Formula & Space group & Functional & Remark & B/G & Longitudinal elastic wave velocity (v$_{l}$) [km s⁻¹] & S-wave velocity V$_{S}$ [km s⁻¹] & Debye velocity [km s⁻¹] & Debye temperature T$_{D}$ [K] & κ$_{ph}$,min [W/m·K] \\
\hline
PdPtAgSn & F-43m, No. 216 & r2SCAN & metallic, and in good metals electrons carry most of the heat & 7.60 & 3.78 & 1.27 & 1.44 & 167 & 0.54 \\
Co$_{3}$CdN & Pm-3m, No. 221 & r2SCAN & metallic, and in good metals electrons carry most of the heat & 2.07 & 6.03 & 3.27 & 3.65 & 486 & 1.4 \\
Au$_{2}$BiSb & Pmmn, No. 59 & r2SCAN+rVV10 & metallic, and in good metals electrons carry most of the heat & 4.56 & 3.16 & 1.30 & 1.47 & 152 & 0.38 \\
YCo$_{2}$Zn$_{10}$ & Fmmm, No. 69 & r2SCAN & metallic, and in good metals electrons carry most of the heat & 1.97 & 4.84 & 2.66 & 2.97 & 362 & 0.95 \\